DFT results

1. InAlPAs [P3m1], ε_biax = -2.4% in the (0001) plane, all other strains zero: revPBE+D3(BJ) strain energy per atom 15.06 meV/atom, half-trace of the in-plane stress tensor (compression negative) -4.484 GPa
2. TiCoBi [F-43m]: DFT (r2SCAN) crystallographic density Dx 9.764 g/cm3, avg. NN distance rNN 2.593 Å, lattice constant a 5.989 Å, mean distance between the titanium site and the 4 closest atoms 2.593 Å
3. clausthalite (lead monoselenide): DFT (PBEsol) calculated bandgap energy 0.16 eV; vs experimental value: band gap 0.28 eV (cubic, direct)
4. rock-salt titanium(III) nitride, +1.5% [111] uniaxial strain: DFT (PBE) lattice constant a 4.260 Å, crystallographic density Dx 5.317 g/cm3, avg. NN distance rNN 2.130 Å, shortest Ti nearest-neighbour distance 2.130 Å, longest center-to-vertex distance in the Ti coordination polyhedron 2.130 Å, mean ε_trans -0.379 %; vs experimental value: unstrained TiN (Fm-3m): a = 4.241 Å (powder, diffraction database), density 5.43 g/cm³ (theoretical (fully dense) value)
5. SrAl4 [I4/mmm], under biaxial strain of +3% in the (110) plane: PET-MAD-S 1.6 (machine-learned potential) mean atomic volume 23.1 Å^3/atom
6. potassium metazirconate [Pnma], [001], [010] shear strain component = +4.5%: DFT-LDA CBM effective mass 0.52 m0
7. tetragonal lead(II) titanate [P4mm]: LAK calculated bandgap energy 2.46 eV
8. ZnSnO3 [C2/m], +3.6% uniaxial strain along [010]: DFT (PBE) calculated bandgap energy 0.67 eV; vs experimental value: ZnSnO3 (phase not stated): band gap 3.5 eV (1e+20 carriers per cm³)
9. zinc-blende gallium monoarsenide: hybrid DFT (HSE06) calculated smallest direct gap 1.451 eV; vs experimental value: band gap 1.42 eV (sphalerite, 298 K)
10. Pb7S4Se3 [R3m]: DFT (PBE) energy relative to the R-3m ordering with 29% unlike pairs 0.018 meV/atom
11. chalcopyrite lithium aluminum ditelluride, keeping the LiGaTe2 lattice: hybrid DFT (HSE06) calculated bandgap energy 3.21 eV
12. orthorhombic lutetium chromite, under biaxial strain of +3% in the (001) plane: DFT (r2SCAN) (remark: not the ground state) magnetic moment per atom 0.60 μB/atom
13. NiAs-type aluminum monophosphide [P63/mmc], under biaxial strain of -0.5% in the (0001) plane: DFT (r2SCAN) mean atomic volume 15.9 Å^3/atom
14. Si2N2O [Cmc21], +2.4% biaxial strain in the (010) plane: mBJ hole effective mass mh* harmonically averaged over directions 2.342 m0
15. SnSiO4 [P21], -1.5% biaxial strain in the (010) plane: PBE0@PBE calculated smallest direct gap 5.147 eV
16. dicesium mercury tetrabromide [P21]: DFT (PBEsol) CBM effective mass 0.46 m0